Calculated properties

* K3B6O10Cl (R3m), on the r2SCAN structure: CAM-B3LYP theoretical electronic band gap 9.9 eV
* orthorhombic H3O6RbSe2 (P212121, orthorhombic), on the r2SCAN structure: DD-RSH-CAM with spin-orbit coupling theoretical electronic band gap 7.9 eV; vs measured: optical gap = 4.84 eV (single crystal, 293 K, optical absorption edge)
* cubic Al6Ca4O16W (I-43m, cubic): B3LYP theoretical electronic band gap 5.8 eV
* Zn2In2S5 (R3m): AM05 theoretical electronic band gap 0.1 eV; vs measured: band gap = 2.5 eV (IIIa, 300 K, direct, E perpendicular to c, reflection)